Simulation summary

When Rh 3-atom cluster on α-cristobalite SiO2(101) with 4.9 Cl per square nanometre (lowest-energy structure lying parallel to the surface) is calculated with r2SCAN+rVV10 (remark: the flat form may be barely stable, or a saddle), the shortest Rh-Rh distance in the cluster is 2.36 Å, the shortest interatomic distance to Cl in the surface is 2.45 Å, the cluster net charge from Bader analysis is 0.02 e, the Hirshfeld net spin population N↑ − N↓ of the cluster is 3.0 Bohr magnetons and the E_adh (vs. isolated cluster at its as-adsorbed geometry, positive if bound) is 1.24 eV.